First-principles data

- As2SiSr (I-42d, no. 122): hybrid DFT (HSE06) ρ_calc 4.341 g/cm³, ⟨dNN⟩ 2.543 Å, unit-cell parameter a 7.084 Å, c-axis lattice parameter 8.096 Å, mean distance d_avg of the 4 nearest atoms from the Sr site 3.140 Å
- In2Se (indium selenide) (P-3m1, no. 164): DFT (r2SCAN) ρ_calc 6.221 g/cm³, ⟨dNN⟩ 2.948 Å, c-axis lattice parameter 5.554 Å, mean distance d_avg of the 6 nearest atoms from the Se site 2.948 Å; vs observed: In2Se (phase not stated): density = 6.17 g/cm³
- B5AlN4As2 (P3m1): DFT (r2SCAN) ρ_calc 4.304 g/cm³, ⟨dNN⟩ 1.654 Å, unit-cell parameter a 2.943 Å, c-axis lattice parameter 14.76 Å, average distance from the B site to its first coordination shell 1.707 Å
- SrSc2O4 (strontium scandium oxide) (Fd-3m, no. 227): DFT (r2SCAN) ρ_calc 4.046 g/cm³, ⟨dNN⟩ 2.170 Å, unit-cell parameter a 9.256 Å, mean nearest-neighbour (NN) distance of strontium for a coordination number of 4 2.326 Å; vs observed: SrSc2O4 (Pnma): density = 4.59 g/cm³
- ZrHgS2 (zirconium mercury sulfide) (R-3m, no. 166): DFT (r2SCAN) ρ_calc 5.679 g/cm³, ⟨dNN⟩ 2.841 Å, unit-cell parameter a 3.663 Å, mean distance d_avg of the 3 nearest atoms from the S site 2.567 Å
- CdPb2S2Se (I4/mmm, no. 139): DFT (r2SCAN) ρ_calc 7.250 g/cm³, ⟨dNN⟩ 2.796 Å, unit-cell parameter a 4.180 Å, c-axis lattice parameter 17.56 Å, mean distance d_avg of the 6 nearest atoms from the Cd site 2.866 Å
- HfScTi2P2 (P4mm): DFT (r2SCAN) ρ_calc 6.497 g/cm³, ⟨dNN⟩ 2.635 Å, mean nearest-neighbour (NN) distance of scandium for a coordination number of 5 2.721 Å, mean nearest-neighbour (NN) distance of hafnium for a coordination number of 5 2.721 Å
- Ag5Sn intermetallic (R32, no. 155): DFT (r2SCAN) ρ_calc 9.989 g/cm³, ⟨dNN⟩ 2.942 Å, unit-cell parameter a 5.125 Å, c-axis lattice parameter 14.43 Å, mean distance d_avg of the 12 nearest atoms from the Ag site 2.954 Å